First-principles data

crystal	space group	method	wavelength of the reflectance dip [nm]	reflectivity at the dip wavelength [%]
fcc Al	-	r2SCAN	710	73
Sr3Ni4Sb4	I-43m	r2SCAN	600	40
Zr2NiAs	Amm2	r2SCAN	740	49
ZnNb4C2As	P-6m2	r2SCAN	470	47
NaHoPd6O8	Pm-3	r2SCAN	550	30
Co2SrAsP	I4mm	r2SCAN	410	30
BaCaZn	P4/nmm	r2SCAN+rVV10	410	40
RhZrGe	P-62m	r2SCAN	610	46
LaCa2Si4	Immm	r2SCAN	540	32
Fe6ScGe6	P6/mmm	r2SCAN	450	45
Ti3SnO	Pm-3m	r2SCAN	440	40
InIr6Ti5	Cmmm	r2SCAN	690	53